Calculated properties

We ran r2SCAN on a pair of substitutional magnesium (replacing copper) and interstitial hydrogen atoms in cubic copper in Fm-3m (108-site cell, d_pair = 4.01 Å, 1 host neighbor in common, CN(H–Cu) = 6) and found that its d_min(H-Cu) is 1.81 Å.